First-principles data

* Pm-3m SrHg(110) on a Pca2_1 Bi2MoO6(100) substrate: r2SCAN+rVV10 (remark: this method failed a lab check: work of separation) ideal work of separation 1.73 J m⁻²
* Si0.375Ge0.5625Sn0.0625/Si0.03125Ge0.96875 heterostructure, (001) orientation, at the in-plane lattice constant of Ge: HSE06 + SOC conduction-band offset (Si0.03125Ge0.96875 minus Si0.375Ge0.5625Sn0.0625) 0.110 eV, valence-band offset (Si0.375Ge0.5625Sn0.0625 minus Si0.03125Ge0.96875) -0.152 eV, theoretical energy gap of Si0.375Ge0.5625Sn0.0625 0.775 eV, theoretical energy gap of Si0.03125Ge0.96875 0.733 eV
* bilayer with YOI on top of PtO2: r2SCAN+rVV10 with HSE06 band edges conduction-band offset (YOI minus PtO2) 2.34 eV
* Fm-3m CaO(100) on a P-6m2 GaSe(0001) substrate: r2SCAN+rVV10 ideal work of separation 0.352 J m⁻², minimum interfacial distance 3.24 Å, interfacial dipole shift -0.0936 eV